Simulation summary

With r²SCAN+rVV10 with PBEsol's Born charges and ε∞, we obtain for Mg-doped rutile TiO₂ with 1 Mg replacing Ti and 1 O vacancy per 12 formula units (lowest arrangement found, stress-free, space group Pm, the ideal rutile cell's axes a ≤ b, single domain at 0 K and fixed strain) (remark: this method missed its lab check; a very soft mode makes the permittivity uncertain along one axis; the cell is polar, so this may be a frozen ferroelectric's response; undoped rutile TiO2 comes out much too soft) a lowest principal static dielectric constant of 102, a middle eigenvalue of the static dielectric tensor of 111 and a maximum principal static relative permittivity of 331.
Calculations on perovskite SrTiO3 with 1 In for Ti and 1 Ta for Ti in 4 formula units (lowest arrangement found, stress-free, space group P1, pseudocubic axes a ≤ b ≤ c, single domain at 0 K and fixed strain) with DFT (LDA) (remark: the same calculation in r2SCAN+rVV10 missed its lab check; a very soft mode makes the permittivity uncertain along one axis; the cell is polar, so this may be a frozen ferroelectric's response; omits the quantum motion that keeps real SrTiO3 non-polar) yield a lowest principal static dielectric constant of 65.4, a middle eigenvalue of the static dielectric tensor of 97.9 and a maximum principal static relative permittivity of 162.
With DFT-PBEsol, we obtain for rutile-structured TiO₂ ((110) film strained 25% of the way to the lattice of WO2, space group Imma, the ideal rutile cell's axes a ≤ b, single domain at 0 K and fixed strain) (remark: the same calculation in r2SCAN+rVV10 missed its lab check; undoped rutile TiO2 comes out much too soft) a lowest principal static dielectric constant of 133, a middle eigenvalue of the static dielectric tensor of 170 and a maximum principal static relative permittivity of 318.
With DFT-PBEsol, we obtain for a (110)-oriented TiO₂/GeO₂ superlattice in the rutile structure (1 and 3 cation planes in turn, stress-free, space group Pmm2, the ideal rutile cell's axes a ≤ b, single domain at 0 K and fixed strain) (remark: the same calculation in r2SCAN+rVV10 missed its lab check; functionals disagree on whether it's polar; the cell is polar, so this may be a frozen ferroelectric's response; undoped rutile TiO2 comes out much too soft) a lowest principal static dielectric constant of 20.8, a middle eigenvalue of the static dielectric tensor of 29.1 and a maximum principal static relative permittivity of 53.0.
With DFT-PBEsol, we obtain for an anatase-phase TiO₂/SiO₂ superlattice with (100) interfaces (1 and 1 cation planes in turn, stress-free, space group P21/m, the ideal anatase cell's axes, single domain at 0 K and fixed strain) (remark: the same calculation in r2SCAN+rVV10 missed its lab check) a lowest principal static dielectric constant of 10.5, a middle eigenvalue of the static dielectric tensor of 15.8 and a maximum principal static relative permittivity of 17.2.
With DFT (LDA), we obtain for perovskite-structured LaGaO₃ (equilibrium Pnma lattice, pseudocubic a, b, c from shortest to longest, single domain under constant strain at 0 K) a lowest principal static dielectric constant of 24.1, a middle eigenvalue of the static dielectric tensor of 24.5 and a maximum principal static relative permittivity of 29.2.
Calculations on perovskite SrTiO₃ with 1 W substituting for Ti and 1 Sr vacancy per 8 formula units (lowest arrangement found, stress-free, space group R3, pseudocubic axes a ≤ b ≤ c, single domain at 0 K and fixed strain) with DFT-PBEsol (remark: the same calculation in r2SCAN+rVV10 missed its lab check; the cell is polar, so this may be a frozen ferroelectric's response; omits the quantum motion that keeps real SrTiO3 non-polar) yield a lowest principal static dielectric constant of 89.4, a middle eigenvalue of the static dielectric tensor of 131 and a maximum principal static relative permittivity of 131.
With r²SCAN+rVV10 with PBEsol's Born charges and ε∞, we obtain for TiO₂ in the rutile structure with Ti partially replaced by Al and Ta (1 and 1, respectively, in 8 formula units) (most stable arrangement found, (110)-oriented film, +2% in-plane biaxial strain, P1 symmetry, axes of the ideal rutile cell, a ≤ b, monodomain, clamped-cell response at 0 K) (remark: this method missed its lab check; for one orientation of the dopants; the cell is polar, so this may be a frozen ferroelectric's response; undoped rutile TiO2 comes out much too soft) a lowest principal static dielectric constant of 149, a middle eigenvalue of the static dielectric tensor of 187 and a maximum principal static relative permittivity of 433.
With DFT (LDA), we obtain for perovskite SrSnO3 ((111) film at 0% biaxial strain, space group Pnma, pseudocubic axes a ≤ b ≤ c, single domain at 0 K and fixed strain) (remark: not checked against measurements) a lowest principal static dielectric constant of 14.9, a middle eigenvalue of the static dielectric tensor of 16.6 and a maximum principal static relative permittivity of 16.9.
With DFT-PBEsol, we obtain for rutile TiO2 with 2 Al for Ti and 1 O vacancy in 16 formula units (lowest arrangement found, (100) film at 0% biaxial strain, space group Cm, the ideal rutile cell's axes, single domain at 0 K and fixed strain) (remark: the same calculation in r2SCAN+rVV10 missed its lab check; functionals give different space groups; undoped rutile TiO2 comes out much too soft) a lowest principal static dielectric constant of 71.1, a middle eigenvalue of the static dielectric tensor of 153 and a maximum principal static relative permittivity of 283.
With DFT (LDA), we obtain for perovskite SrTiO₃ with 1 Y and 1 Nb both substituting for Ti per 4 formula units (minimum-energy configuration among those sampled, fully optimized, P1 symmetry, a ≤ b ≤ c in pseudocubic notation, monodomain, clamped-cell response at 0 K) (remark: the same calculation in r2SCAN+rVV10 missed its lab check; the cell is polar, so this may be a frozen ferroelectric's response; omits the quantum motion that keeps real SrTiO3 non-polar) a lowest principal static dielectric constant of 33.5, a middle eigenvalue of the static dielectric tensor of 43.1 and a maximum principal static relative permittivity of 61.5.
With r²SCAN+rVV10 with PBEsol's Born charges and ε∞, we obtain for a (101)-oriented TiO₂/GeO₂ superlattice in the rutile structure (1/1 cation-layer stacking, stress-free P21/c structure, axes of ideal rutile, monodomain, clamped-cell response at 0 K) (remark: this method missed its lab check; undoped rutile TiO2 comes out much too soft) a lowest principal static dielectric constant of 32.7, a middle eigenvalue of the static dielectric tensor of 139 and a maximum principal static relative permittivity of 153.
Calculations on TiO₂ in the rutile structure with Ge occupying 1 of the Ti sites in 8 formula units (single-domain C2/m phase at 0 K, (110) thin film with -2% in-plane biaxial strain, axes as in undistorted rutile, a ≤ b, strain held fixed) with DFT-PBEsol (remark: the same calculation in r2SCAN+rVV10 missed its lab check; for one orientation of the dopants; undoped rutile TiO2 comes out much too soft) yield a lowest principal static dielectric constant of 46.7, a middle eigenvalue of the static dielectric tensor of 61.4 and a maximum principal static relative permittivity of 70.0.
Calculations on anatase TiO₂:B,F (1 B replacing Ti, 1 F replacing O, 8-formula-unit cell) (lowest-energy config. found, stress = 0, SG P1, ideal anatase axes, a ≤ b, single domain, const. strain, T = 0 K) with DFT (LDA) (remark: the same calculation in r2SCAN+rVV10 missed its lab check; the cell is polar, so this may be a frozen ferroelectric's response) yield a lowest principal static dielectric constant of 23.6, a middle eigenvalue of the static dielectric tensor of 33.9 and a maximum principal static relative permittivity of 43.3.
With DFT-PBEsol, we obtain for rutile-structured TiO₂ ((111) film at -2% biaxial strain, space group Cm, the ideal rutile cell's axes a ≤ b, single domain at 0 K and fixed strain) (remark: the same calculation in r2SCAN+rVV10 missed its lab check; functionals disagree on whether it's polar; the cell is polar, so this may be a frozen ferroelectric's response; its symmetry isn't settled; undoped rutile TiO2 comes out much too soft) a lowest principal static dielectric constant of 124, a middle eigenvalue of the static dielectric tensor of 220 and a maximum principal static relative permittivity of 660.
Calculations on a (110)-oriented rock-salt MgO/BeO superlattice (1 and 1 cation planes in turn, stress-free, space group P21, pseudocubic axes a ≤ b, single domain at 0 K and fixed strain) with DFT-PBEsol (remark: not checked against measurements; the rock-salt cell is probably only metastable; r2SCAN+rVV10 misses the rise in permittivity seen in real (Be,Mg)O films) yield a lowest principal static dielectric constant of 7.11, a middle eigenvalue of the static dielectric tensor of 8.24 and a maximum principal static relative permittivity of 8.52.
Calculations on perovskite SrTiO₃ with 1 substitutional Al_Ti and 1 interstitial H in 8 formula units (minimum-energy configuration among those sampled, fully optimized, P1 symmetry, a ≤ b ≤ c in pseudocubic notation, monodomain, clamped-cell response at 0 K) with DFT (LDA) (remark: the same calculation in r2SCAN+rVV10 missed its lab check; functionals disagree over twofold along one direction; the cell is polar, so this may be a frozen ferroelectric's response; omits the quantum motion that keeps real SrTiO3 non-polar) yield a lowest principal static dielectric constant of 96.6, a middle eigenvalue of the static dielectric tensor of 143 and a maximum principal static relative permittivity of 211.
With r²SCAN+rVV10 with PBEsol's Born charges and ε∞, we obtain for Sc-doped rutile TiO₂ with 2 Sc replacing Ti and 1 O vacancy per 8 formula units (most stable of the arrangements considered, (001) epilayer, +2% equibiaxial strain, symmetry Imm2, ideal rutile lattice directions (a ≤ b), one domain at 0 K, strain held constant) (remark: this method missed its lab check; undoped rutile TiO2 comes out much too soft) a lowest principal static dielectric constant of 17.3, a middle eigenvalue of the static dielectric tensor of 38.1 and a maximum principal static relative permittivity of 85.0.
With DFT-PBEsol, we obtain for TiO₂ in the rutile structure with Ti partially replaced by La and Mo (2 and 1, respectively, in 8 formula units) (minimum-energy configuration among those tried, relaxed to σ = 0, SG P1, ideal rutile axes a ≤ b, one domain, 0 K, constant strain) (remark: the same calculation in r2SCAN+rVV10 missed its lab check; the rutile cell is partly reconstructed; the cell is polar, so this may be a frozen ferroelectric's response; undoped rutile TiO2 comes out much too soft) a lowest principal static dielectric constant of 15.3, a middle eigenvalue of the static dielectric tensor of 22.2 and a maximum principal static relative permittivity of 69.2.
With DFT-PBEsol, we obtain for a (111) superlattice composed of the perovskites SrTiO₃ and LaAlO₃ (2 and 2 cation planes in turn, stress-free, space group P1, pseudocubic axes a ≤ b ≤ c, single domain at 0 K and fixed strain) (remark: the same calculation in r2SCAN+rVV10 missed its lab check; functionals give different space groups; the cell is polar, so this may be a frozen ferroelectric's response; omits the quantum motion that keeps real SrTiO3 non-polar) a lowest principal static dielectric constant of 44.2, a middle eigenvalue of the static dielectric tensor of 44.4 and a maximum principal static relative permittivity of 46.2.
With r²SCAN+rVV10 with PBEsol's Born charges and ε∞, we obtain for perovskite CaTiO₃ with 4 Ca replaced by La and 4 Ti by Ga in a supercell of 8 formula units (constant-strain, single-domain values at 0 K for one stress-free quasirandom P1 structure, pseudocubic axes ordered a ≤ b ≤ c) (remark: this method missed its lab check; the perovskite cell's tilts and polarity may come from its cation order; the cell is polar, so this may be a frozen ferroelectric's response; r2SCAN+rVV10 overestimates undoped CaTiO3's permittivity) a lowest principal static dielectric constant of 40.9, a middle eigenvalue of the static dielectric tensor of 63.5 and a maximum principal static relative permittivity of 88.2.
Calculations on an anatase cell of 16 TiO₂ units in which lutetium replaces 2 of the titanium atoms and 1 oxygen atom is missing (lowest-energy config. found, stress = 0, SG P1, ideal anatase axes, a ≤ b, single domain, const. strain, T = 0 K) with DFT-PBEsol (remark: the same calculation in r2SCAN+rVV10 missed its lab check; functionals disagree on whether it's polar; the cell is polar, so this may be a frozen ferroelectric's response) yield a lowest principal static dielectric constant of 24.1, a middle eigenvalue of the static dielectric tensor of 53.1 and a maximum principal static relative permittivity of 69.5.
With r²SCAN+rVV10 with PBEsol's Born charges and ε∞, we obtain for TiO₂ in the rutile structure with Te occupying 4 of the Ti sites in 8 formula units (one quasi-random cell, stress-free, space group P1, the ideal rutile cell's axes a ≤ b, single domain at 0 K and fixed strain) (remark: this method missed its lab check; functionals give different forms of the rutile cell; the cell is polar, so this may be a frozen ferroelectric's response; undoped rutile TiO2 comes out much too soft) a lowest principal static dielectric constant of 29.7, a middle eigenvalue of the static dielectric tensor of 40.0 and a maximum principal static relative permittivity of 40.5.